Simulation summary

When a (100) slab of monoclinic SrCl2·2H2O (space group C2/c, #15) (H-terminated, with Cl beneath, from the bulk band edges) is calculated with HSE06, the ionization energy is 7.43 eV.
When a (010) slab of orthorhombic Bi(HSeO3)(SeO3) (space group Cmc2_1, #36) (O-terminated, with H beneath, from the bulk band edges) is calculated with r2SCAN+rVV10, the ionization energy is 7.05 eV.
When a (110) slab of cubic Mg3ZnO4 (space group P-43m, #215) (Mg2O2-terminated, with MgZnO2 beneath, from the bulk band edges) is calculated with HSE06, the ionization energy is 6.67 eV.
We ran r2SCAN on a (11-1) slab of monoclinic Lu2O2(O2) (space group C2/m, #12) (O-terminated, with O and Lu beneath, from the bulk band edges) and found that its ionization energy is 5.89 eV.
When a (210) slab of luzonite-type InGa3P4 (terminated by a half-occupied layer of Ga, with P beneath, from the bulk band edges) is calculated with HSE06, the ionization energy is 5.45 eV.
We ran HSE06 on the (101) surface of Sr3AlHO4 (space group I4/mcm) (ending in half a plane of HO2 over Sr, O, SrAl, O, Sr, HO2 and Sr, from the bulk band edges) and found that its ionization energy is 5.89 eV.
When a (10-10) slab of trigonal BaCu2GeS4 (space group P3_121, #152) (S-terminated, with Cu, S and BaGe beneath, from the bulk band edges) is calculated with HSE06, the ionization energy is 5.30 eV.
We ran HSE06 on a (010) slab of orthorhombic SnO (tin monoxide) (space group Pmn2_1, #31) (Sn-terminated, with O beneath, from the bulk band edges) and found that its ionization energy is 5.30 eV. As measured, SnO (P4/nmm) has an ionisation energy of 4.65 eV (film, p-type, measured in air, photoelectron spectroscopy in air).
When a (210) slab of cubic CdZn3Se4 (space group P-43m, #215) (terminated by a half-occupied layer of Zn, with Se, Zn (out of CdZn) and Se beneath, from the bulk band edges) is calculated with HSE06, the ionization energy is 6.04 eV.
When the (001) surface of CsGaTe2 (space group C2/c) (ending in 2 Te over Cs, from the bulk band edges) is calculated with r2SCAN+rVV10, the ionization energy is 4.37 eV.
When a (100) slab of monoclinic La2(SO4)3 (lanthanum sulfate) (space group C2/c, #15) (terminated by a half-occupied layer of O, with S beneath, from the bulk band edges) is calculated with r2SCAN, the ionization energy is 9.38 eV.
When a (11-20) slab of hexagonal BaSrAs2 (space group P-62m, #189) (Sr-terminated, with 2 Sr beneath, from the bulk band edges) is calculated with r2SCAN+rVV10, the ionization energy is 2.21 eV.